crystal; symmetry; case; theory; remark; result
SrLa4Pt4; I4/m; (100) surface, 9.5 Å film; r2SCAN; -; DOS near EF (about ±0.2 eV) 0.636 states/eV per atom
Sn6AuPdSb2(100) slab; C2, #5; 5.8 Å thick layer; r2SCAN; -; "average distance from each atom to its closest neighbor 2.783 Å; slab thickness between the outermost nuclei 3.004 Å; minimum nearest-neighbour distance 2.742 Å"
CuIrHfSc(110) slab; F-43m, #216; 4.5 Å thick layer; r2SCAN; -; "average distance from each atom to its closest neighbor 2.607 Å; slab thickness between the outermost nuclei 2.600 Å; minimum nearest-neighbour distance 2.583 Å"
Mg2LaZn4; I4/mmm; -; HISS+SOC; -; calculated E_gap 0.00 eV
Zn2Cu2Au2Pd(001) slab; C2/m, #12; 18.8 Å thick layer; vdW-DF3-opt2; -; electron work function 4.93 eV
Al2Ni2Co; -; (001) film, thickness ≈ 7 Å, indices referred to the ordered cell, Ag substituted for the outermost Ni; r2SCAN; -; total magnetic moment per atom 0.07 μB per atom
AlGaSc2N4(010) slab; C2/m, #12; 6.1 Å thick layer; PBEsol; -; surface energy γ 2.36 J/m^2
Pd12W; Im-3, #204; -; AM05; -; DOS near EF (about ±0.4 eV) 1.183 states/eV per atom
Al6Pt2CaSr; Amm2, #38; -; r2SCAN; -; "DOS near EF (about ±0.4 eV) 0.418 states/eV per atom; G_Hill 37.98 GPa; Young's modulus (Voigt–Reuss–Hill average) 98.92 GPa; ΔH_mix relative to SrPtAl3 (I4mm) and CaPtAl3 (I4mm) 2.601 meV atom⁻¹; VRH Poisson's ratio 0.302; speed of sound (longitudinal, polycrystalline) 4.899 km/s"
Ga2AuPdCa; -; (100) film, thickness ≈ 8 Å, indices referred to the ordered cell, Cd substituted for the outermost Au; r2SCAN; -; DOS near EF (about ±0.2 eV) 0.528 states/eV per atom
Ni3Ir2(10-11) slab; R-3m, #166; 9.1 Å thick layer; PET-OMat-S (machine-learned potential); -; surface energy γ 2.37 J/m^2
Zr2Si; I4/mcm; Nb substituting for Zr, 1 in 16; HISS; -; DOS near EF (about ±0.4 eV) 0.325 states/eV per atom
Sn2Si5C6Ge; P1; neutral Ge interstitial, 28-atom cell, from the pure elements; HSE06; doubtful: it includes the strain energy of another functional's geometry; energy of formation 5.81 eV
Ni4Ti3; R-3, #148; substitutional sodium impurity at the nickel site (NaNi) (14-fold site), 1 out of 16; r2SCAN+rVV10; -; DOS near EF (about ±0.4 eV) 0.859 states/eV per atom
Al2Ga2Ca(100) slab; P4/nmm, #129; 6.4 Å thick layer; WC; -; electron work function 4.07 eV
CdMgSe2; P-4m2, #115; -; HSE06; -; "hole effective mass (harmonic mean over directions) 0.418 m0; ΔH_mix relative to CdSe (F-43m) and MgSe (F-43m) 1.478 meV atom⁻¹"